compound; system; method; remark; ¹⁷O quadrupolar coupling constant C_Q [MHz]
amorphous InGaZnO4; "O atom (bonded to 1 In, 2 Ga and 1 Zn; to 2 Ga and 1 Zn without the defect; 3.08 Å from the defect) at interstitial H (charge -1; as a hydroxyl; nearest metals Ga at 2.4 Å, Ga at 2.5 Å, Ga at 2.7 Å, In at 2.8 Å and Ga at 2.9 Å)"; HSE06 on r2SCAN geometries; "such values missed their lab check; a learned potential made the glass; it may ionize in a larger cell; metals trap two of the electrons, and in HSE06 such forms are almost never as stable as charge +1"; -1.85